{"formula": "4H(b)-tantalum diselenide", "case": "Y at the Ta position (site 2 of 2), 1 in 12", "xc": "r2SCAN+rVV10", "density of states within about 0.4 eV of the Fermi energy [states/eV per atom]": 0.509}
{"formula": "hexagonal FeZn2Al6", "sg": "P-62m, hexagonal", "case": "neutral Zn on the Al site (13-fold site), 27-atom cell", "xc": "hybrid DFT (HSE06)", "density of states within about 0.4 eV of the Fermi energy [states/eV per atom]": 0.318}
{"formula": "rhombohedral Sc2Co3Ga", "sg": "R-3m, rhombohedral", "case": "Ti at the Sc position, 1 in 8", "xc": "TASK", "remark": "doubtful: a missing or small moment may come from starting with too little spin, or none", "density of states within about 0.4 eV of the Fermi energy [states/eV per atom]": 1.141}
{"formula": "monoclinic Ga2Al2N3As", "sg": "Cm, monoclinic", "case": "neutral Ga vacancy (site 4 of 4), 32-atom cell", "xc": "vdW-DF2", "density of states within about 0.4 eV of the Fermi energy [states/eV per atom]": 0.084}
{"formula": "monoclinic Ca3Pd2Au7", "sg": "C2/m, monoclinic", "xc": "DFT-PBEsol", "remark": "doubtful: it relaxed to a cell whose proportions differ from the given one's by over 8%", "density of states within about 0.4 eV of the Fermi energy [states/eV per atom]": 0.369, "modulus of rigidity (Hill average) [GPa]": 39.03, "VRH Young's modulus [GPa]": 104.9, "c11 [GPa]": 177.4, "c12 [GPa]": 87.65, "c13 [GPa]": 77.05}
{"formula": "orthorhombic NbTi3O8", "sg": "Pmm2, orthorhombic", "case": "Cl at the O position (site 2 of 6), 1 in 16", "xc": "TM", "density of states within about 0.4 eV of the Fermi energy [states/eV per atom]": 0.409}
{"formula": "Ba2AgZn7", "sg": "P-4m2", "case": "Au substituting for Zn (site 3 of 5), 1 in 28", "xc": "DFT (r2SCAN)", "density of states within about 0.4 eV of the Fermi energy [states/eV per atom]": 0.572}
{"formula": "orthorhombic Pd5Au2Cu", "sg": "Pbam, orthorhombic", "case": "neutral Pd on the Cu site, 32-atom cell", "xc": "r2SCAN+SOC", "density of states within about 0.4 eV of the Fermi energy [states/eV per atom]": 1.057}
{"formula": "L12 CoPt3", "case": "Cd at the Pt position, 1 in 24", "xc": "hybrid DFT (HSE06)", "density of states within about 0.4 eV of the Fermi energy [states/eV per atom]": 0.485, "spin polarization near EF [%]": -4.59, "net spin magnetization integrated over the cell [μ_B]": 24.47, "largest single-site spin moment (m_max) [μ_B]": 2.468}
{"formula": "cubic Cu7Si", "sg": "Fm-3m, cubic", "xc": "GAM", "density of states within about 0.4 eV of the Fermi energy [states/eV per atom]": 0.251}
{"formula": "cubic Fe2CoSn", "sg": "F-43m, cubic", "xc": "DFT (r2SCAN)", "density of states within about 0.4 eV of the Fermi energy [states/eV per atom]": 0.725, "spin polarization near EF [%]": -52.30, "largest single-site spin moment (m_max) [μ_B]": 2.955}
{"formula": "Sn6InGe23C6", "sg": "Cm", "xc": "HSE03", "density of states within about 0.4 eV of the Fermi energy [states/eV per atom]": 0.092}
{"formula": "Sr5Ge2Si", "sg": "I4/mcm", "xc": "TASK", "density of states within about 0.4 eV of the Fermi energy [states/eV per atom]": 0.235}
{"formula": "V4CrMn3", "sg": "P4/mmm", "case": "Nb substituting for Cr, 1 in 4", "xc": "r2SCAN+rVV10", "remark": "doubtful: the average over energy may be far from the value at the Fermi level itself, and can even change the other way", "density of states within about 0.4 eV of the Fermi energy [states/eV per atom]": 0.533}
{"formula": "cubic Ti3NbN4", "sg": "Pm-3m, cubic", "xc": "optB86b-vdW", "density of states within about 0.4 eV of the Fermi energy [states/eV per atom]": 0.454}
{"formula": "rhombohedral LiBa5Nb4O15", "sg": "R-3m, rhombohedral", "case": "Ta at the Nb position (3-fold site), 1 in 4", "xc": "DFT-PBEsol", "density of states within about 0.4 eV of the Fermi energy [states/eV per atom]": 0.144}